With r2SCAN+rVV10, we obtain for YC (C2/m) a computed band gap of 0.00 eV.

With DFT (r2SCAN), we obtain for Tc4C (R-3m) a formation energy per atom of 0.04 eV/atom.